First-principles data

[PBE0-D3(BJ)/SMD//B3LYP-D4] the aqueous cleavage of the Si-O bond of Si(NH2)3-OSiH3 (a cluster model of silicon oxynitride) by acid hydrolysis with H3O⁺, 3 further explicit waters, etchant at 1 mol/L, associative path (remark: this method missed its lab check; probably overstates the barrier, as another protonated group would leave first): activation free energy at 25 °C (largest rise from the reactants or any earlier minimum) = 102.3 kJ mol⁻¹, log10 of the per-bond transition state theory rate in s⁻¹ at 25 °C in 1 M etchant = -5.1
[ωB97M-V/C-PCM//B3LYP-D4] water-induced splitting of the Si–N linkage of Si(NHSiH3)(NH2)2-NH2 (a molecular model of silicon nitride) in aqueous media, 3 further explicit waters, in pure water, associative path (remark: this method missed its lab check; ωB97M-V's Si-N barriers are far below those from measured etch rates): activation free energy at 25 °C (largest rise from the reactants or any earlier minimum) = 81.0 kJ mol⁻¹, log10 of the Eyring rate constant per bond (s⁻¹) in pure water at 25 °C = -1.4
[PBE0-D3(BJ)/SMD//B3LYP-D4] the aqueous cleavage of the Hf-O bond of Hf(OH)3-OAl(OH)2(H2O) (a cluster model of doped or mixed HfO2) by HF2⁻, 3 further explicit waters, etchant at 1 mol/L, an alternative to the lowest path found, a path on which the metal first binds the new group (remark: this method missed its lab check; the metal has fewer neighbors than in many solids, so may react far more easily than its film; the metal may hold too few waters; ωB97M-V's barriers on metals are below measured ones; forms with a further bridge, which can be much lower, were left out): activation free energy at 25 °C (largest rise from the reactants or any earlier minimum) = 57.5 kJ mol⁻¹
[ωB97M-V/SMD//B3LYP-D4] HF2⁻-induced Si–H bond rupture in Si(SiH3)3-H (a molecular model of silicon) in aqueous media, 3 further explicit waters, etchant at 1 mol/L, associative path (remark: this method missed its lab check): activation free energy at 25 °C (largest rise from the reactants or any earlier minimum) = 83.4 kJ mol⁻¹, log10 of the per-bond transition state theory rate in s⁻¹ at 25 °C in 1 M etchant = -1.8, log10 of the bimolecular Eyring rate constant per bond (L mol⁻¹ s⁻¹, 25 °C, dilute limit) = -1.8
[LC-ωPBE-D3(BJ)/SMD//B3LYP-D4] the aqueous cleavage of the Ge-Si bond of Ge(SiH3)(OH)2-SiH3 (a cluster model of SiGe) by two HF, 3 further explicit waters, etchant at 1 mol/L, its parts already together, direct path with no adduct (remark: this method missed its lab check; ωB97M-V's barriers for Ge and SiGe are far above those from measured etch rates): activation free energy at 25 °C (largest rise from the reactants or any earlier minimum) = 166.7 kJ mol⁻¹, log10 k (Eyring, per bond, k in s⁻¹, 25 °C, 1 M preassociated etchant) = -16.4
[LC-ωPBE-D3(BJ)/SMD//B3LYP-D4] H2F3⁻-induced splitting of the Si–N bond of the water-solvated silicon nitride cluster Si(NH2)3-NH2, 3 further explicit waters, etchant at 1 mol/L, associative path (remark: this method missed its lab check; ωB97M-V's Si-N barriers are far below those from measured etch rates): activation free energy at 25 °C (largest rise from the reactants or any earlier minimum) = 27.7 kJ mol⁻¹, log10 of the per-bond transition state theory rate in s⁻¹ at 25 °C in 1 M etchant = 7.9
[LC-ωPBE-D3(BJ)/SMD//B3LYP-D4] H2PO4⁻-induced splitting of the Si–N bond of the water-solvated silicon nitride cluster Si(NH2)3-NH2, 3 further explicit waters, etchant at 1 mol/L, a second alternative to the lowest path found, associative path (remark: this method missed its lab check; ωB97M-V's Si-N barriers are far below those from measured etch rates): activation free energy at 25 °C (largest rise from the reactants or any earlier minimum) = 29.3 kJ mol⁻¹
[PBE0-D3(BJ)/SMD//B3LYP-D4] aqueous cleavage of the As-O bond of As(OH)2-OAs(OH)2 (a cluster model of the native oxide of a III-V compound of As) by HF2⁻, 3 further explicit waters, etchant at 1 mol/L, direct path with no adduct (remark: this method missed its lab check): activation free energy at 25 °C (largest rise from the reactants or any earlier minimum) = 59.4 kJ mol⁻¹, log10 of the per-bond transition state theory rate in s⁻¹ at 25 °C in 1 M etchant = 2.4